DFT results

Mn5Al8 in R3m, Ge substituting for Al (next to 9 Al and 3 Mn), 1 in 16; SCAN+rVV10 (remark: doubtful); density of states within about 0.4 eV of the Fermi energy 0.543 states/eV per atom; spin polarization near the Fermi level -22.97 %; total magnetic moment per cell 15.78 μB; maximum atom-resolved spin moment 2.682 μB
cubic Ti3Ga2N in P4132; PET-MAD-S 1.6 (machine-learned potential); lowest zone-centre optic mode frequency (negative when imaginary) 97.08 cm^-1
tetragonal V5S4(101) in I4/m, slab thickness = 11.8 Å; PBEsol; surface energy σ 1.85 J/m²
Ta2NbWC4 in R3m; PBEsol; density of states within about 0.2 eV of the Fermi energy 0.342 states/eV per atom; G_VRH 219.5 GPa; Young's modulus (Voigt–Reuss–Hill average) 544.4 GPa; C11 624.9 GPa; C12 187.4 GPa; C13 234.6 GPa
GdNi4As2 in P42/mnm, (001) surface, 9.3 Å film; HSE12s; net magnetization 1.54 μ_B/atom
Al2YBiO6 in Cm; r2SCAN (remark: doubtful: the cell and its end members may not have kept one structure); ΔE_mix vs. C2/m AlBiO3 and C2/m AlYO3 32.86 meV/atom
tetragonal SrZnCl4 in I41/a; r2SCAN; volume 25.4 Å³/atom
tetragonal Y4IrAg3(110) in P4/mmm, slab thickness = 9.9 Å; r2SCAN+rVV10; density of states within about 0.2 eV of the Fermi energy 0.717 states/eV per atom